When a near-interfacial C_i defect in the SiO$_2$-on-4H-SiC(11$\bar{2}$0) structure (1.3 Å into the amorphous SiO2 from interface 2, bonded to 1 C + 1 H + 1 O + 1 Si at charge +2, bonded to 1 O + 2 Si at charge -2) is calculated with TASK (remark: one site in one model; the defect moves or rebonds away from this site; the same calculation in HSE06 missed its lab check), the defect level (+2/0) above E$_V$ of 4H-SiC is 0.23 eV.